Computed values

compound; symmetry; system; functional; remark; result
a-InGaZnO₄ at a low density of 5.53 g/cm³; -; O atom (bonded to 2 In and 2 Zn at 1.91 to 2.25 Å), undefected host, quenched structure no. 1; r2SCAN with semicore states; "such values missed their lab check; a learned potential made the glass; the sign means little, as η is near 1"; quadrupole coupling C_Q of ¹⁷O -1.85 MHz
freestanding (011)-oriented Hf₀.₅Zr₀.₅O₂ thin film 4 cation layers thick, cut from the ferroelectric orthorhombic Pca2_1 phase; -; polarization along the c axis, alternating Hf/Zr layers, bare surfaces; one-shot HSE06 on r2SCAN+rVV10 orbitals and geometries; "not checked against measurements; includes the effect of the field from its faces' net charge; it may have no barrier to the lower form; only metastable"; "excess energy per surface area (mean of both faces, relative to the crystal) 1.646 J/m²; energy relative to the bulk monoclinic (P21/c) phase 1028.6 meV per cation"
splitting of a free SnCl₂(NH₂)₂ molecule into neutral SnCl(NH₂)₂ and Cl fragments; -; -; B2GP-PLYP-D3(BJ)//ωB97X-D3(BJ); not checked against measurements; bond dissociation energy at 0 K 3.72 eV
disilicon dinitride oxide (Si₂ON₂); Cmc2₁, No. 36; Na_Si center; DD-RSH-CAM; this charge state isn't settled; "distance from the Na atom to its nearest neighbour, O (charge -1) 2.02 Å; displacement of the Na atom from the lattice site (charge -1) 1.99 Å; distance from the Na atom to its nearest neighbour, O (charge -2) 1.96 Å; displacement of the Na atom from the lattice site (charge -2) 0.50 Å; distance from the Na atom to its nearest neighbour, O (charge -3) 1.98 Å; displacement of the Na atom from the lattice site (charge -3) 0.32 Å"
copper (Cu); Fm-3m, No. 225; cleavage along a (111) plane doped with Ir at Cu sites, 4.52 Ir atoms/nm² (1 per 4 primitive surface cells), charge-neutral supercell, cleaved between atomic layers 2.06 Å apart; PBEsol on rescaled r2SCAN geometries; not checked against measurements; "change in the rigid work of separation per Ir atom (from the pure crystal's) 0.34 eV; peak traction (in rigid separation, estimated at r2SCAN's peak opening) 26.6 GPa; relative change in the peak traction (from the pure crystal's, estimated at r2SCAN's peak opening) 12.3 %"
β-Si₃N₄(0001) surface with 6.0 NH₂ groups and 6.0 NH groups per nm²; -; etch step (*N)2(*NH)SiH + HF(g) → (*N)2(*NH)SiF + H2(g) (HF replacing H), periodic slab with a lateral area of 1.50 nm²; r2SCAN+rVV10; not checked against measurements; "adsorption energy before reaction (negative if bound) -0.61 eV; reaction energy (from the separated reactants to the separated products) -1.63 eV; reaction energy (from the separated reactants to the adsorbed products, before desorption) -1.70 eV; desorption energy of the gaseous product 0.07 eV"
zincblende aluminum arsenide; F-43m, No. 216; Cᵢ center; r2SCAN meta-GGA; -; "distance from the C atom to its nearest neighbour, As (charge +1) 1.81 Å; distance from the C atom to its nearest neighbour, As (charge 0) 1.86 Å; distance from the C atom to its nearest neighbour, Al (charge -1) 1.95 Å; distance from the C atom to its nearest neighbour, Al (charge -2) 1.91 Å"
aluminum nitride (AlN); P6₃mc, No. 186; Al PKA, wurtzite structure, bonded to 4 N, 192-atom cell at 0 K, kicked along [-0.7 1 -0.3 0.12], 50° from pointing at a bonded neighbour, on a line that passes 0.8 Å from the Al atom 3.0 Å ahead, one trajectory after a recoil of 39.1 eV; HSE06 on r2SCAN geometries; not checked against measurements; potential energy over the perfect crystal's (at the trajectory's highest frame) 29.05 eV
cubic zinc sulfide; -; Ge_Zn center, lowest formation energy configuration for each q; r2SCAN meta-GGA; not checked against measurements; "relaxation volume (charge +2, Fermi level at the valence band top) 10.8 Å³; relaxation volume (charge +2, Fermi level at the conduction band bottom) 29.6 Å³; slope of the formation energy with tensile biaxial strain in the (001) plane (charge +2, Fermi level at the valence band top) -43 meV/%; slope of the formation energy with tensile strain under uniaxial stress along [110] (charge +2, Fermi level at the valence band top) -22 meV/%"
the aqueous cleavage of the Si-Si bond of Si(OH)3-SiH3 (a cluster model of silicon) by OH⁻; -; 4 further explicit waters, etchant at 1 mol/L, associative path; ωB97M-V/SMD//B3LYP-D4; "this method missed its lab check; the change with temperature is unreliable"; "Gibbs energy barrier at 80 °C (largest rise from the reactants or any minimum reached first) 54.1 kJ/mol; log10 of the Eyring rate per bond in s⁻¹ (80 °C, 1 mol/L of etchant) 4.9"
rutile TiO₂ supercell (8 formula units) containing 2 oxygen vacancies and 2 Zn substituting for Ti; -; most stable configuration found, fully relaxed cell, P1 symmetry, parent rutile axes a ≤ b, monodomain response at 0 K and fixed strain; r2SCAN+rVV10 with PBEsol's Born charges and ε∞; "this method missed its lab check; the rutile cell is probably only metastable; the cell is polar, so this may be a frozen ferroelectric's response; undoped rutile TiO2 comes out much too soft"; "mean static permittivity 32.6; static permittivity along a 36.5; static permittivity along b 35.9; static permittivity along c 25.5"
Si–Si bond cleavage in the silicon cluster model SiH₃-SiH₃ by NH₃ in water; -; 1 M etchant, +3 explicit H2O, direct reaction, no adduct formed; ωB97M-V/C-PCM//B3LYP-D4; this method missed its lab check; "Gibbs energy of the reactant complex relative to the separated reactants (25 °C) 33.9 kJ/mol; Gibbs energy of the intermediate relative to the separated reactants (with the bond broken and a new group on the center, 25 °C) 130.8 kJ/mol; Gibbs energy of the second transition state relative to the separated reactants (2 H transfers, 25 °C) 143.3 kJ/mol; Gibbs energy of the product complex relative to the separated reactants (25 °C) -36.7 kJ/mol"